Calculated properties

BiTeI (bismuth telluroiodide), 2D sheet by DFT (PBEsol) -> unit-cell parameter a 4.326 Å, avg. NN distance r_NN 3.095 Å, vertical distance between the top and bottom atoms 3.762 Å
GaIn3Cu4O8 (space group P-3m1, trigonal), -0.75% (0001) biaxial strain by DFT (PBEsol) -> unit-cell parameter a 3.201 Å, cell parameter along the c axis 23.20 Å, crystallographic density D_x 6.424 g/cc, avg. NN distance r_NN 1.907 Å, minimum distance from Cu to its nearest neighbors 1.830 Å, longest Cu–neighbour distance in the first coordination sphere 1.831 Å
Al8P3As5 (space group Pm), -2.4% uniaxial strain along [001] by DFT (PBEsol) -> unit-cell parameter a 6.903 Å, b-axis length 3.974 Å, cell parameter along the c axis 12.82 Å, crystallographic density D_x 3.272 g/cc, avg. NN distance r_NN 2.391 Å, minimum distance from Al to its nearest neighbors 2.344 Å
hexagonal praseodymium(III) oxide, -4.5% axial strain in the [1-100] direction by DFT (PBE) -> unit-cell parameter a 3.733 Å, cell parameter along the c axis 6.107 Å, crystallographic density D_x 7.175 g/cc, avg. NN distance r_NN 2.326 Å, minimum distance from Pr to its nearest neighbors 2.289 Å, longest Pr–neighbour distance in the first coordination sphere 2.756 Å [expt.: unstrained Pr2O3 (hexagonal, P-3m1): density 7.07 g/cm³ (printed as relative density); unstrained Pr2O3 (trigonal, P-3m1): a = 3.859, c = 6.008 Å]